DFT results

Crystal & Symmetry & Functional & Result \\
\hline
Ag3NbS4 & Pmn21 & DFT (r2SCAN) & electric field gradient V$_{zz}$ at Nb 0.53 ×10²¹ V/m²; EFG asymmetry (Nb) 0.10; Nb NQCC (absolute value) 4.13 MHz; highest nuclear quadrupole resonance frequency of niobium 0.687 MHz \\
LiFeMoO$_4$Cl & P2$_1$/m, monoclinic & r2SCAN+U & electric field gradient V$_{zz}$ at Li 0.099 ×10²¹ V/m²; EFG asymmetry (Li) 0.77; Li NQCC (absolute value) 0.096 MHz; highest nuclear quadrupole resonance frequency of lithium 0.052 MHz; electric field gradient V$_{zz}$ at Fe 14.8 ×10²¹ V/m²; EFG asymmetry (Fe) 0.35 \\
Y$_5$RuPd$_2$ & Pbam, orthorhombic & DFT (r2SCAN) & electric field gradient V$_{zz}$ at Ru -11.5 ×10²¹ V/m²; EFG asymmetry (Ru) 0.02; Ru NQCC (absolute value) 128 MHz; highest nuclear quadrupole resonance frequency of ruthenium 38.5 MHz; electric field gradient V$_{zz}$ at Pd -2.86 ×10²¹ V/m²; EFG asymmetry (Pd) 0.33 \\
L10 FeNi & P4/mmm, tetragonal & DFT (r2SCAN) & electric field gradient V$_{zz}$ at Fe 3.05 ×10²¹ V/m²; EFG asymmetry (Fe) 0.00; electric field gradient V$_{zz}$ at Ni -0.85 ×10²¹ V/m²; EFG asymmetry (Ni) 0.00; Ni NQCC (absolute value) 3.32 MHz; highest nuclear quadrupole resonance frequency of nickel 1.66 MHz \\
CdTaO$_3$F & P2$_1$/m, monoclinic & DFT (r2SCAN) & electric field gradient V$_{zz}$ at F -5.78 ×10²¹ V/m²; EFG asymmetry (F) 0.87 \\
Ru$_2$GaB & Cmcm, orthorhombic & DFT (r2SCAN) & electric field gradient V$_{zz}$ at Ru -6.95 ×10²¹ V/m²; EFG asymmetry (Ru) 0.18; Ru NQCC (absolute value) 77.3 MHz; highest nuclear quadrupole resonance frequency of ruthenium 23.0 MHz; electric field gradient V$_{zz}$ at Ga 0.89 ×10²¹ V/m²; EFG asymmetry (Ga) 0.94 \\
YNiGa$_3$Al & Cmcm, orthorhombic & DFT (r2SCAN) & electric field gradient V$_{zz}$ at Al -3.57 ×10²¹ V/m²; EFG asymmetry (Al) 0.17; Al NQCC (absolute value) 12.7 MHz; highest nuclear quadrupole resonance frequency of aluminum 3.78 MHz \\
Eu$_5$(PO$_4$)$_3$Cl & P6$_3$/m, hexagonal & DFT (r2SCAN) & electric field gradient V$_{zz}$ at P 0.65 ×10²¹ V/m²; EFG asymmetry (P) 0.13; electric field gradient V$_{zz}$ at Cl 2.65 ×10²¹ V/m²; EFG asymmetry (Cl) 0.00; Cl NQCC (absolute value) 5.24 MHz; highest nuclear quadrupole resonance frequency of chlorine 2.62 MHz \\
RbFe2SnBr8 & P1 & r2SCAN+U+rVV10 & electric field gradient V$_{zz}$ at Rb 1.54 ×10²¹ V/m²; EFG asymmetry (Rb) 0.85; Rb NQCC (absolute value) 4.97 MHz; highest nuclear quadrupole resonance frequency of rubidium 2.77 MHz; electric field gradient V$_{zz}$ at Sn -7.98 ×10²¹ V/m²; EFG asymmetry (Sn) 0.56 \\
ScMgZrPd & P4mm & DFT (r2SCAN) & electric field gradient V$_{zz}$ at Pd -3.00 ×10²¹ V/m²; EFG asymmetry (Pd) 0.00; Pd NQCC (absolute value) 48.0 MHz; highest nuclear quadrupole resonance frequency of palladium 14.4 MHz \\
Rb$_2$CuClF$_3$ & Aea2, orthorhombic & r2SCAN+U & electric field gradient V$_{zz}$ at Cu -16.6 ×10²¹ V/m²; EFG asymmetry (Cu) 0.28; Cu NQCC (absolute value) 88.1 MHz; highest nuclear quadrupole resonance frequency of copper 44.6 MHz; electric field gradient V$_{zz}$ at Cl 9.68 ×10²¹ V/m²; EFG asymmetry (Cl) 0.15 \\
Sr$_2$PtScO$_6$ & Fm$\bar{3}$m, cubic & DFT (r2SCAN) & electric field gradient V$_{zz}$ at Sr 0.00 ×10²¹ V/m²; electric field gradient V$_{zz}$ at Pt 0.00 ×10²¹ V/m²; electric field gradient V$_{zz}$ at Sc 0.00 ×10²¹ V/m²; electric field gradient V$_{zz}$ at O 9.86 ×10²¹ V/m²; EFG asymmetry (O) 0.00; O NQCC (absolute value) 6.11 MHz \\